| formula | symmetry | system | theory | remark | ionization potential (IP) [eV] | experiment |
|---|---|---|---|---|---|---|
| Sn₂HfS₂Se₄ | - | neutral selenium vacancy (VSe) (next to 2 Hf and 1 Sn) in a sheet, 27-atom cell | r2SCAN+rVV10 | - | 6.03 | - |
| (112̄0)-oriented GaBN₂ surface | P3m1 | 5.7 Å film | DFT (PBEsol) | - | 5.23 | - |
| RbC (rubidium carbide) | Pnma | (010) slab, 9.4 Å film | HISS+SOC | - | 4.13 | - |
| CsRbPdSe₂ (cesium rubidium palladium selenide) | Imm2 | (010) slab, 15.2 Å film | HSE12 | - | 4.66 | - |
| HgSnS (mercury tin sulfide) | P2₁/m | (010) slab, 6.0 Å film | DFT (PBEsol) | doubtful | 4.96 | - |
| Bi3SbS6 | Cmc21 | (110) surface, 8.5 Å film | DFT (PBEsol) | - | 5.16 | - |
| Sb2SeTe2 | P-1 | sheet, 2 layers | LAK | - | 4.83 | - |
| MgZn2SSe2 | Imm2 | (010) surface, 10.0 Å film | r2SCAN+D3(BJ)-ATM | - | 6.09 | - |
| LaTl₅Te₄ (lanthanum thallium telluride) | C2/m | (100) slab, 9.9 Å film | r2SCAN meta-GGA | - | 4.24 | - |
| BaPb₄Se₅ (barium lead selenide) | Immm | (010) slab, 6.2 Å film | HSE06 hybrid DFT | - | 4.53 | - |
| (311)-oriented cuprite Cu₂O surface | - | 5.1 Å film | r2SCAN+D4 | - | 5.32 | Cu2O (Pn-3m): ionisation energy 5.15 eV (photoemission threshold) |
| (112̄0)-oriented Y₂CF₂ surface | P3̄m1 | 10.9 Å film | HSE06 hybrid DFT | - | 3.38 | - |